Crystal, Space group, Functional, Mean atomic volume [Å³/atom]
hexagonal Al3Fe2RhZr3, #189, MACE-MPA-0 (machine-learned potential), 16
TaVCo, P4/nbm, r2SCAN+rVV10, 14